At the DFT-r2SCAN level, TiTa2B6 (space group P6/mmm) shows an ε2^inter(3 eV) of 9.2 and an ε2^inter(5 eV) of 9.4.

According to r2SCAN+rVV10, Y4PdTeSe2 (space group P2/m, No. 10) has an ε2^inter(0.5 eV) of 38, an ε2^inter(0.75 eV) of 29, an ε2^inter(1 eV) of 21, an ε2^inter(1.25 eV) of 12, an ε2^inter(1.5 eV) of 8.8 and an ε2^inter(2 eV) of 6.9.

At the DFT-r2SCAN level, HfPdPtAl (space group F-43m, No. 216) shows an ε2^inter(0.5 eV) of 42, an ε2^inter(0.75 eV) of 34, an ε2^inter(1 eV) of 51, an ε2^inter(1.25 eV) of 25, an ε2^inter(1.5 eV) of 14 and an ε2^inter(2 eV) of 6.5.

According to DFT-r2SCAN, Mg2Rh3Bi (space group P-3m1, No. 164) has an ε2^inter(0.5 eV) of 28, an ε2^inter(0.75 eV) of 42, an ε2^inter(1 eV) of 36, an ε2^inter(1.25 eV) of 24, an ε2^inter(1.5 eV) of 21 and an ε2^inter(2 eV) of 23.

At the DFT-r2SCAN level, YFeAl2 (space group Cmcm, No. 63) shows an ε2^inter(3 eV) of 12 and an ε2^inter(5 eV) of 8.5.

According to DFT-r2SCAN, CaMg4Ga (space group Pmma, No. 51) has an ε2^inter(0.5 eV) of 35, an ε2^inter(0.75 eV) of 34, an ε2^inter(1 eV) of 43, an ε2^inter(1.25 eV) of 54, an ε2^inter(1.5 eV) of 47 and an ε2^inter(2 eV) of 24.

According to DFT-r2SCAN, Sr3Au9In2 (space group Immm, No. 71) has an ε2^inter(0.5 eV) of 79, an ε2^inter(0.75 eV) of 53, an ε2^inter(1 eV) of 39, an ε2^inter(1.25 eV) of 36, an ε2^inter(1.5 eV) of 25 and an ε2^inter(2 eV) of 14.

At the DFT-r2SCAN level, CmSiO4 (space group I41/amd, No. 141) shows an ε2^inter(3 eV) of 0.33 and an ε2^inter(5 eV) of 1.1.

According to DFT-r2SCAN, Ti2RuRh9 (space group P4/mmm, No. 123) has an ε2^inter(3 eV) of 27 and an ε2^inter(5 eV) of 5.9.

At the DFT-r2SCAN level, Ca2Ir3PdGa4 (space group P-4m2, No. 115) shows an ε2^inter(0.5 eV) of 59, an ε2^inter(0.75 eV) of 60, an ε2^inter(1 eV) of 39, an ε2^inter(1.25 eV) of 30, an ε2^inter(1.5 eV) of 27 and an ε2^inter(2 eV) of 22.

At the r2SCAN+rVV10 level, La2Fe2I (space group P63/mmc, No. 194) shows an ε2^inter(0.5 eV) of 13, an ε2^inter(0.75 eV) of 15, an ε2^inter(1 eV) of 16, an ε2^inter(1.25 eV) of 17, an ε2^inter(1.5 eV) of 15 and an ε2^inter(2 eV) of 18.

At the DFT-r2SCAN level, CaAcZnGa (space group F-43m, No. 216) shows an ε2^inter(0.5 eV) of 44, an ε2^inter(0.75 eV) of 52, an ε2^inter(1 eV) of 29, an ε2^inter(1.25 eV) of 19, an ε2^inter(1.5 eV) of 23 and an ε2^inter(2 eV) of 27.

At the DFT-r2SCAN level, Ce2SnH2 (space group I4/mmm, No. 139) shows an ε2^inter(0.5 eV) of 26, an ε2^inter(0.75 eV) of 25, an ε2^inter(1 eV) of 25, an ε2^inter(1.25 eV) of 22, an ε2^inter(1.5 eV) of 22 and an ε2^inter(2 eV) of 16.

According to DFT-r2SCAN, Sc2MgPd4In (space group P4/mmm, No. 123) has an ε2^inter(3 eV) of 8.3 and an ε2^inter(5 eV) of 10.

According to DFT-r2SCAN, Rh2HfIn (space group P4/mmm, No. 123) has an ε2^inter(3 eV) of 11 and an ε2^inter(5 eV) of 14.

At the DFT-r2SCAN level, Hf2Zr7 (space group P-62m, No. 189) shows an ε2^inter(0.5 eV) of 64, an ε2^inter(0.75 eV) of 57, an ε2^inter(1 eV) of 43, an ε2^inter(1.25 eV) of 41, an ε2^inter(1.5 eV) of 34 and an ε2^inter(2 eV) of 28.